First-principles data

* WMoNa4O8 (F-43m): WC enthalpy of mixing ΔH_mix from the Fd-3m end members Na2MoO4 and Na2WO4 -0.070 meV/atom